r2SCAN on HSE06 geometries predicts that a substitutional P impurity at the N site next to a substitutional Be impurity at the Ga site in GaN (charge 0, spin 1/2, about Cs symmetry, nucleus: Ga with 3 N at 1.92 to 1.93 Å and 1 P at 2.25 Å, 2.25 Å from the atom with the most spin) has an e²qQ/h for ⁶⁹Ga of 8.54 MHz and a Voronoi spin population of the atom of 0.009 electrons.